TaMo2 [P63/mmc] by HSE06 → density of states N(E) averaged over approximately E<sub>F</sub> ± 0.4 eV 0.652 states/eV per atom
CoPt<sub>4</sub>Fe<sub>3</sub> [#139] by PBEsol (remark: not the ground state; doubtful) → density of states N(E) averaged over approximately E<sub>F</sub> ± 0.4 eV 0.809 states/eV per atom, spin polarization P close to the Fermi level -36.31 %, largest on-site spin moment 3.002 μ_B
SrMg<sub>2</sub>Rh<sub>4</sub>Si<sub>4</sub> [#121], under 5 GPa pressure by LDA → density of states N(E) averaged over approximately E<sub>F</sub> ± 0.4 eV 0.346 states/eV per atom
Ti<sub>4</sub>CoNi<sub>3</sub> [#2], P-1 ordered phase, 50% dissimilar pairs by PBEsol → density of states N(E) averaged over approximately E<sub>F</sub> ± 0.4 eV 0.833 states/eV per atom, Hill shear modulus 38.09 GPa, Young's modulus E in the Hill approximation 106.0 GPa, Γ-point frequency of the computational cell's topmost phonon branch 314.4 cm-1, energy difference ΔE with respect to the Cm arrangement having 50% dissimilar-atom pairs -2.373 meV/atom, Poisson's ratio ν<sub>H</sub> in the Hill approximation 0.391